Simulation summary

Calculations on HfZr₃Ta₄N₄ in I4mm, #107 with PET-OMat-S (machine-learned potential) yield a shear modulus (Hill average) of 100.6 GPa, a Young's modulus (Hill average) of 258.9 GPa, a highest zone-centre vibration of the computed cell of 560.4 cm⁻¹, an energy of mixing from ZrTaN and HfTaN in the P4/nmm structure of 1.010 meV/atom, a Poisson's ratio (Hill average) of 0.287 and a longitudinal speed of sound in a polycrystal of 5.351 km/s.

Calculations on SnHfSi₂O₈ in P2/m, #10 with PET-OMAD-S+D3(BJ) (machine-learned potential) yield a shear modulus (Hill average) of 135.2 GPa, a Young's modulus (Hill average) of 344.3 GPa, a Poisson's ratio (Hill average) of 0.273, a longitudinal speed of sound in a polycrystal of 8.021 km/s, a transverse speed of sound in a polycrystal of 4.480 km/s and an elastic Debye temperature of 691.8 K.

With GAM, we obtain for Ga2SnTe in I-42d a shear modulus (Hill average) of 19.03 GPa, a Young's modulus (Hill average) of 46.67 GPa, an elastic constant C11 of 46.59 GPa, an elastic constant C12 of 20.18 GPa, an elastic constant C13 of 18.57 GPa and an elastic constant C33 of 48.17 GPa.

With SevenNet-l3i5 (machine-learned potential), we obtain for GdTeSe₂O in P4/nmm, #129 a shear modulus (Hill average) of 21.75 GPa, a Young's modulus (Hill average) of 58.12 GPa, an elastic constant C11 of 108.8 GPa, an elastic constant C12 of 63.02 GPa, an elastic constant C13 of 31.95 GPa and an elastic constant C33 of 78.96 GPa.

With MACE-MPA-0 (machine-learned potential), we obtain for Cr₂MoCo in Fm-3m, #225 a shear modulus (Hill average) of 93.12 GPa, a Young's modulus (Hill average) of 242.4 GPa, a highest zone-centre vibration of the computed cell of 208.5 cm⁻¹, a Poisson's ratio (Hill average) of 0.301, a longitudinal speed of sound in a polycrystal of 6.215 km/s and a transverse speed of sound in a polycrystal of 3.314 km/s.

Calculations on MgCdZnMoO₆ in R3, #146 with SevenNet-l3i5 (machine-learned potential) yield a shear modulus (Hill average) of 52.07 GPa, a Young's modulus (Hill average) of 136.9 GPa, an elastic constant C11 of 224.2 GPa, an elastic constant C12 of 106.8 GPa, an elastic constant C13 of 75.49 GPa and an elastic constant C33 of 166.2 GPa.

With SevenNet-l3i5 (machine-learned potential), we obtain for ZnAgCu in P3m1, #156 a shear modulus (Hill average) of 24.43 GPa, a Young's modulus (Hill average) of 68.36 GPa, an elastic constant C11 of 141.1 GPa, an elastic constant C12 of 94.52 GPa, an elastic constant C13 of 92.07 GPa and an elastic constant C33 of 185.3 GPa.

Calculations on Ba4H4At3I in I4mm with PET-MAD-S 1.6 (machine-learned potential) yield a shear modulus (Hill average) of 12.11 GPa, a Young's modulus (Hill average) of 30.01 GPa, an elastic constant C11 of 45.93 GPa, an elastic constant C12 of 10.12 GPa, an elastic constant C13 of 14.20 GPa and an elastic constant C33 of 18.48 GPa.

Calculations on ordered MoGe₀.₂Si₀.₈ in P4/mmm, #123 with PET-MAD-S 1.6 (machine-learned potential) yield a shear modulus (Hill average) of 65.80 GPa, a Young's modulus (Hill average) of 177.9 GPa, an elastic constant C11 of 253.6 GPa, an elastic constant C12 of 144.9 GPa, an elastic constant C13 of 194.8 GPa and an elastic constant C33 of 237.0 GPa.

Calculations on Nb₂VMn₃Al₆ in Imm2, #44 with PBEsol yield a shear modulus (Hill average) of 61.06 GPa, a Young's modulus (Hill average) of 164.1 GPa, a highest zone-centre vibration of the computed cell of 419.9 cm⁻¹, an energy of mixing from VMnAl2 and NbMnAl2 in the F-43m structure of 1.336 meV/atom, a Poisson's ratio (Hill average) of 0.344 and a longitudinal speed of sound in a polycrystal of 6.661 km/s.

Calculations on La₃Y₂LuSb₃Bi₃ in Cm, #8 with PET-OMAD-S (machine-learned potential) yield a shear modulus (Hill average) of 18.24 GPa, a Young's modulus (Hill average) of 48.83 GPa, a highest zone-centre vibration of the computed cell of 143.2 cm⁻¹, a Poisson's ratio (Hill average) of 0.339, a longitudinal speed of sound in a polycrystal of 3.133 km/s and a transverse speed of sound in a polycrystal of 1.548 km/s.

Calculations on BaAg₂Te₂ in I4/mmm, #139 with PET-OMAD-S (machine-learned potential) yield a shear modulus (Hill average) of 16.41 GPa, a Young's modulus (Hill average) of 43.87 GPa, an elastic constant C11 of 74.39 GPa, an elastic constant C12 of 21.65 GPa, an elastic constant C13 of 33.33 GPa and an elastic constant C33 of 79.80 GPa.

Calculations on ZnSc2GeN4 in Pm with PBEsol yield a shear modulus (Hill average) of 49.66 GPa, a Young's modulus (Hill average) of 133.6 GPa, a Poisson's ratio (Hill average) of 0.346, a longitudinal speed of sound in a polycrystal of 6.766 km/s and a transverse speed of sound in a polycrystal of 3.286 km/s.

With PET-OMAD-S+D3(BJ) (machine-learned potential), we obtain for CsMg₂Cd₂As₃ in Pmmm, #47 a shear modulus (Hill average) of 22.67 GPa, a Young's modulus (Hill average) of 55.65 GPa, a Poisson's ratio (Hill average) of 0.227, a longitudinal speed of sound in a polycrystal of 3.480 km/s, a transverse speed of sound in a polycrystal of 2.068 km/s and an elastic Debye temperature of 234.1 K.

Calculations on SrPdO₃ in P6₃22, #182 with SevenNet-0 (machine-learned potential) yield a shear modulus (Hill average) of 29.19 GPa, a Young's modulus (Hill average) of 78.30 GPa, an elastic constant C11 of 117.5 GPa, an elastic constant C12 of 72.33 GPa, an elastic constant C13 of 58.73 GPa and an elastic constant C33 of 125.5 GPa.

With PET-OMat-S (machine-learned potential), we obtain for W₂Rh₃Zn in P4/mmm, #123 a shear modulus (Hill average) of 116.2 GPa, a Young's modulus (Hill average) of 298.5 GPa, an elastic constant C11 of 436.7 GPa, an elastic constant C12 of 108.4 GPa, an elastic constant C13 of 171.8 GPa and an elastic constant C33 of 309.0 GPa.